Calculated properties

Task: estimate the PBEsol result for zinc germanium nitride [R-3m].
Answer: bulk elastic modulus 216 GPa

Q: What does GW (G0W0 from PBE) give for B3N2As [I-4m2] (+1.6% biaxial strain in the (001) plane)?
A: The computed smallest direct gap is 2.014 eV.